Simulation summary

| crystal | symmetry | case | functional | remark | result |
|---|---|---|---|---|---|
| Ca3Sr2Sb4 | P21/c | - | r2SCAN+rVV10 | - | rms atomic displacement of strontium per Cartesian direction at 0 K 0.048 Å; rms atomic displacement of calcium per Cartesian direction at 0 K 0.055 Å; rms atomic displacement of antimony per Cartesian direction at 0 K 0.041 Å |
| Hf2Lu2O7 | C2/m | T/K = 300 | r2SCAN meta-GGA | - | 100 × F_cubic/F_harmonic at classical thermal displacements 15; percent of heat-carrying phonon scattering due to four-phonon processes 16; percentage contribution of tunneling to thermal conductivity 8 |
| CaZrAs2O8 | I-4m2 | - | r2SCAN meta-GGA | - | r.m.s. amplitude of thermal vibration of Ca along the c-axis at T = 298 K 0.065 Å; √⟨u_⊥c²⟩ of Ca at 298 K 0.072 Å; r.m.s. amplitude of thermal vibration of Zr along the c-axis at T = 298 K 0.054 Å; √⟨u_⊥c²⟩ of Zr at 298 K 0.067 Å; r.m.s. amplitude of thermal vibration of As along the c-axis at T = 298 K 0.052 Å; √⟨u_⊥c²⟩ of As at 298 K 0.066 Å |
| AgAlP2S6 | Fdd2 | - | r2SCAN meta-GGA | - | optical dielectric constant 5.12; ε_ion 4.61; n 2.26; birefringence 0.323; optical reflectivity at photon energies below Eg 0.150; electronic polarizability 30.9 Å³ per formula unit |
| VO4Se | P21/c | T/K = 600 | r2SCAN+U | - | lattice contribution to the thermal conductivity parallel to a 1.5 W m-1 K-1; κL along b 2.3 W m-1 K-1; κph ∥ c 2.7 W m-1 K-1 |
| RuMn2Ba3O9 | R3m | - | r2SCAN+U and HSE06 | - | frequency of the highest polar LO mode 740 cm^-1 |
| triclinic W2La2O9 | - | W 4f7/2 XPS peak | HSE06 hybrid DFT | - | core-level binding energy referenced to the VBM 32.35 eV |
| PdAg3F7 | Cm | - | r2SCAN meta-GGA | signs depend on the cell's orientation | Pockels tensor component r51 -6.47 pm/V; Pockels tensor component r31 5.24 pm/V; Pockels tensor component r33 -5.06 pm/V; Pockels tensor component r21 3.92 pm/V; Pockels tensor component r62 3.82 pm/V; Pockels tensor component r13 -3.57 pm/V |
| M-fergusonite TaDyO4 | - | - | r2SCAN meta-GGA | - | phonon free energy Fph(50 K) 67 meV per atom; phonon free energy Fph(100 K) 65 meV per atom; phonon free energy Fph(200 K) 56 meV per atom; phonon free energy Fph(298 K) 38 meV per atom; phonon free energy Fph(600 K) -50 meV per atom; phonon free energy Fph(1000 K) -222 meV per atom |
| Ru7Ca2O18 | P-1 | - | r2SCAN meta-GGA | - | cell volume per atom 11.5 Å³ per atom |
| HfCaSi2O7 | C2 | T/K = 600 | r2SCAN meta-GGA | - | 50% thermal conductivity accumulation frequency 85 cm^-1; 90% thermal conductivity accumulation frequency 476 cm^-1 |
| AlZnPS | R3m | - | r2SCAN meta-GGA | - | optical dielectric constant 6.34; ε_ion 2.84; n 2.52; birefringence 0.007; optical reflectivity at photon energies below Eg 0.186; electronic polarizability 12.3 Å³ per formula unit |